Calculated properties

With r2SCAN+rVV10 on rescaled rev-vdW-DF2 geometries, we obtain for Sb_Mo defect 4.6 Å beneath the Si-terminated hexagonal MoSi2(10-11) surface (remark: the same calculation in rev-vdW-DF2 missed its lab check on pure metals) a formation energy of substitutional Sb at the Mo site relative to SbH3(g) − 3/2 H2(g) and Mo(s) of 4.97 eV. Calculations on Zr-doped Al(111) (one substitutional Zr in the topmost layer) with rev-vdW-DF2 (remark: this method missed its lab check on pure metals) yield a formation energy of substitutional Zr on the Al site (referenced to the elemental solids) of -0.84 eV and a seg. energy (ref. like site at depth 4.7 Å, negative favors this site) of 0.55 eV. Calculations on Hf substituting for one Si atom at a depth of 2.8 Å in Si/Ti-terminated C54-TiSi2(131) (axes a < b < c) with RPBE on rescaled rev-vdW-DF2 geometries (remark: the same calculation in rev-vdW-DF2 missed its lab check on pure metals) yield a formation energy of substitutional Hf on the Si site (referenced to the elemental solids) of 1.05 eV and a seg. energy (ref. like site at depth 4.6 Å, negative favors this site) of -0.21 eV. Calculations on Ir in place of one Ru atom 4.4 Å below the Ru(10-11) surface with rev-vdW-DF2 (remark: this method missed its lab check on pure metals) yield a formation energy of substitutional Ir on the Ru site (referenced to the elemental solids) of -0.23 eV. With RPBE on rescaled rev-vdW-DF2 geometries, we obtain for Sc-terminated ScSi(010) with one Si atom 0.4 Å below the surface replaced by Sn (axes c < a < b) (remark: the same calculation in rev-vdW-DF2 missed its lab check on pure metals) a Sn-for-Si substitution energy vs. α-Sn(s) and Si(s) of 0.48 eV. Calculations on one B atom filling a single Ti vacancy 3.1 Å beneath the Si/Ti-terminated (210) facet of TiSi (axes b < c < a, B relaxes off the site) with r2SCAN+rVV10 on rescaled rev-vdW-DF2 geometries (remark: the same calculation in rev-vdW-DF2 missed its lab check on pure metals; metastable, as the impurity lies lower away from the site) yield a formation energy of substitutional B at the Ti site relative to BH3(g) − 3/2 H2(g) and Ti(s) of 3.80 eV and a seg. energy (ref. like site at depth 5.1 Å, negative favors this site) of 0.72 eV. With BEEF-vdW on rescaled rev-vdW-DF2 geometries, we obtain for a single scandium solute atom on a substitutional site 4.3 Å below the (111) surface of rhodium (remark: the same calculation in rev-vdW-DF2 missed its lab check on pure metals) a formation energy of substitutional Sc on the Rh site (referenced to the elemental solids) of -2.06 eV. With RPBE on rescaled rev-vdW-DF2 geometries, we obtain for a single Nb_Ni substitutional defect in the first atomic layer of ferromagnetic Ni(100) (remark: the same calculation in rev-vdW-DF2 missed its lab check on pure metals) a substitution energy of Nb for Ni relative to solid Nb and ferromagnetic bulk Ni of -0.50 eV and a seg. energy (ref. like site at depth 5.2 Å, negative favors this site) of 0.20 eV. Calculations on one Rh_Ti substitutional defect at 0.2 Å depth under the TiN(100) surface with r2SCAN+rVV10 on rescaled rev-vdW-DF2 geometries (remark: the same calculation in rev-vdW-DF2 missed its lab check on pure metals) yield a formation energy of substitutional Rh on the Ti site (referenced to the elemental solids) of 4.66 eV and a seg. energy (ref. like site at depth 4.2 Å, negative favors this site) of -1.16 eV. With DFT-r2SCAN, we obtain for Li_Ta in a-Ta50C25N25 (mean over sites) (remark: not checked against measurements; a learned potential made the glass) a substitutional defect formation energy (bulk Li and bulk Ta reservoirs) of 0.63 eV. With RPBE on r2SCAN geometries, we obtain for Si on Ru's site in amorphous Ru72B28 (mean over sites) (remark: not checked against measurements; a learned potential made the glass) a substitutional defect formation energy (bulk Si and bulk Ru reservoirs) of -0.84 eV. With rev-vdW-DF2, we obtain for Al-terminated NiAl(100) with one Ni atom 4.3 Å below the surface replaced by Zn (remark: this method missed its lab check on pure metals; the clean slab may be magnetic) a substitution energy of Zn for Ni relative to solid Zn and ferromagnetic bulk Ni of 1.59 eV. Calculations on Mo_Ta defect at a depth of 0.9 Å in N-terminated ε-TaN(10-11) with r2SCAN+rVV10 on rescaled rev-vdW-DF2 geometries (remark: the same calculation in rev-vdW-DF2 missed its lab check on pure metals) yield a formation energy of substitutional Mo on the Ta site (referenced to the elemental solids) of 1.37 eV and a seg. energy (ref. like site at depth 3.3 Å, negative favors this site) of 0.03 eV. With BEEF-vdW on rescaled rev-vdW-DF2 geometries, we obtain for Hf_Al in RuAl(110) (Al/Ru-terminated, site depth 4.2 Å) (remark: the same calculation in rev-vdW-DF2 missed its lab check on pure metals) a formation energy of substitutional Hf on the Al site (referenced to the elemental solids) of -0.33 eV. Calculations on Ge on Ru's site in amorphous Ru37Ta37N26 (mean over sites) with DFT-r2SCAN (remark: not checked against measurements; a learned potential made the glass; only 2 sites gave a value) yield a substitutional defect formation energy (bulk Ge and bulk Ru reservoirs) of -0.12 eV. With r2SCAN+rVV10 on rescaled rev-vdW-DF2 geometries, we obtain for H-doped Ti(0001) (one substitutional H in the topmost layer) (H sits at the side of the vacancy, whose formation is included) (remark: the same calculation in rev-vdW-DF2 missed its lab check on pure metals; magnetic, but relaxed without spin; metastable, as the impurity lies lower away from the site) a ΔE_sub for H replacing Ti, gas-phase ½ H2 and solid Ti references of -0.11 eV and a seg. energy (ref. like site at depth 4.5 Å, negative favors this site) of -1.59 eV. Calculations on Pd in place of one Co atom 0.9 Å below the Co/Si-terminated CoSi(100) surface with BEEF-vdW on rescaled rev-vdW-DF2 geometries (remark: the same calculation in rev-vdW-DF2 missed its lab check on pure metals; the clean slab may be magnetic) yield a substitution energy of Pd for Co relative to solid Pd and ferromagnetic bulk Co of 0.21 eV. Calculations on the Si-terminated IrSi(011) surface with one Si atom at 4.5 Å depth replaced by Ir (axes b < a < c) with RPBE on rescaled rev-vdW-DF2 geometries (remark: the same calculation in rev-vdW-DF2 missed its lab check on pure metals; a whole plane shifted sideways, so it may depend on the slab's size) yield a formation energy of substitutional Ir on the Si site (referenced to the elemental solids) of 3.06 eV. Calculations on W_Zr in a-Cu50Zr50 (mean over sites) with DFT-r2SCAN (remark: not checked against measurements; a learned potential made the glass; only 1 site gave a value) yield a substitutional defect formation energy (bulk W and bulk Zr reservoirs) of 1.36 eV. With RPBE on r2SCAN geometries, we obtain for Sb_Ti in a-Ti35Al15N50 (mean over sites) (remark: not checked against measurements; a learned potential made the glass) a substitutional defect formation energy (bulk Sb and bulk Ti reservoirs) of 4.27 eV. With BEEF-vdW on rescaled rev-vdW-DF2 geometries, we obtain for the Zr_Si defect in the topmost plane of the Si-terminated (110) surface of Mo3Si (remark: the same calculation in rev-vdW-DF2 missed its lab check on pure metals) a formation energy of substitutional Zr on the Si site (referenced to the elemental solids) of 1.36 eV and a seg. energy (ref. like site at depth 3.2 Å, negative favors this site) of -0.87 eV. With DFT-r2SCAN, we obtain for Y_Ta in a-Ta75Si25 (mean over sites) (remark: not checked against measurements; a learned potential made the glass) a substitutional defect formation energy (bulk Y and bulk Ta reservoirs) of 2.00 eV. With PBEsol on r2SCAN geometries, we obtain for Zr_Ta in a-Ir45Ta55 (mean over sites) (remark: not checked against measurements; a learned potential made the glass; only 2 sites gave a value) a substitutional defect formation energy (bulk Zr and bulk Ta reservoirs) of 0.33 eV. Calculations on Ge_Si in Ti5Si3(0001) (Si/Ti-terminated, site depth 2.6 Å) with r2SCAN+rVV10 on rescaled rev-vdW-DF2 geometries (remark: the same calculation in rev-vdW-DF2 missed its lab check on pure metals; the slab may have a lower magnetic state) yield a formation energy of substitutional Ge on the Si site (referenced to the elemental solids) of 0.13 eV. Calculations on Zr on W's site in amorphous Ta40W35Si25 (mean over sites) with PBEsol on r2SCAN geometries (remark: not checked against measurements; a learned potential made the glass; only 2 sites gave a value) yield a substitutional defect formation energy (bulk Zr and bulk W reservoirs) of -0.13 eV. With r2SCAN+rVV10 on rescaled rev-vdW-DF2 geometries, we obtain for a single zirconium solute atom on a substitutional site 2.5 Å below the (110) surface of copper (remark: the same calculation in rev-vdW-DF2 missed its lab check on pure metals) a formation energy of substitutional Zr on the Cu site (referenced to the elemental solids) of 0.34 eV and a seg. energy (ref. like site at depth 3.7 Å, negative favors this site) of -0.31 eV. Calculations on Ga_Ti in a-Ti35Al15N50 (mean over sites) with RPBE on r2SCAN geometries (remark: not checked against measurements; a learned potential made the glass) yield a substitutional defect formation energy (bulk Ga and bulk Ti reservoirs) of 2.74 eV. Calculations on Zn_Ti in a-Ti47N33O20 (mean over sites) with RPBE on r2SCAN geometries (remark: not checked against measurements; a learned potential made the glass) yield a substitutional defect formation energy (bulk Zn and bulk Ti reservoirs) of 3.31 eV. With RPBE on r2SCAN geometries, we obtain for Hf_W in a-Ru46W28N26 (mean over sites) (remark: not checked against measurements; a learned potential made the glass; only 2 sites gave a value) a substitutional defect formation energy (bulk Hf and bulk W reservoirs) of -1.80 eV. Calculations on Pt_W in a-W36Si14N50 (mean over sites) with RPBE on r2SCAN geometries (remark: not checked against measurements; a learned potential made the glass; the glass settled further at some sites) yield a substitutional defect formation energy (bulk Pt and bulk W reservoirs) of 0.18 eV. With PBEsol on r2SCAN geometries, we obtain for Y_Nb in a-Ni60Nb40 (mean over sites) (remark: not checked against measurements; a learned potential made the glass; only 2 sites gave a value) a substitutional defect formation energy (bulk Y and bulk Nb reservoirs) of 0.27 eV. With PBEsol on r2SCAN geometries, we obtain for Ga_Ti in a-Ti42Si8N50 (mean over sites) (remark: not checked against measurements; a learned potential made the glass) a substitutional defect formation energy (bulk Ga and bulk Ti reservoirs) of 2.89 eV.